crystal; symmetry; system; method; remark; result
Cu₂ZnHfS₄; I4̄2m; -; r2SCAN meta-GGA; -; "highest longitudinal piezoelectric constant e 0.11 C m⁻²; max. longitudinal piezo coefficient d 1.9 pC/N; maximum shear piezoelectric coefficient d 3.8 pC/N; hydrostatic d coefficient magnitude 0.0 pC/N; largest longitudinal piezoelectric voltage constant 20.7 mV m/N; square of the maximum thickness-mode electromechanical coupling factor 0.1 %"
Na2Zn(PO4)(OH); P21/c; -; r2SCAN meta-GGA; -; "u_rms(Na) along a at 298 K 0.128 Å; Na rms displacement from equilibrium along b, ⟨u_b²⟩^(1/2), at 298 K 0.137 Å; u_rms of Na along c at 298 K 0.131 Å; u_rms(Zn) along a at 298 K 0.099 Å; Zn rms displacement from equilibrium along b, ⟨u_b²⟩^(1/2), at 298 K 0.100 Å; u_rms of Zn along c at 298 K 0.103 Å"
alpha-lanthanum disulfide; -; -; r2SCAN meta-GGA; -; "% change in a per 1% change in cell volume 0.25; per cent change in b-axis length for a unit-cell volume change of 1 per cent 0.36; relative change in cell parameter c (%) for a relative volume change of 1% 0.39"
CaLaCrMoO6; Pc; -; r²SCAN+U; -; "E_above_hull 19 meV atom⁻¹; density 5.87 g cm⁻³"
NiSiTe; Pca21; at 600 K; r2SCAN meta-GGA; -; "cutoff frequency for 50% of the phonon heat transport 61 1/cm; cutoff frequency for 90% of the phonon heat transport 132 1/cm"
Cs₂Al₂Si₃O₁₀; Fdd2; -; r2SCAN meta-GGA; signs depend on the cell's orientation; "r33 0.86 pm/V; r23 -0.50 pm/V; r13 0.40 pm/V; r42 0.34 pm/V; r51 -0.20 pm/V"
La₂P₃N₇; C2/c; 600 K; r2SCAN meta-GGA; -; "cubic anharmonic force as a percentage of the harmonic force at classical thermal displacements 17; Γ_4ph as a percentage of Γ_total for heat-carrying phonons 5; percentage contribution of tunneling to thermal conductivity 9"
CaZn2As2; P-3m1; -; HSE06 + spin-orbit coupling; -; "intrinsic charge-carrier density (n_i, 600 K) 3.7e+14 cm^-3; intrinsic charge-carrier density (n_i, 900 K) 3.8e+16 cm^-3"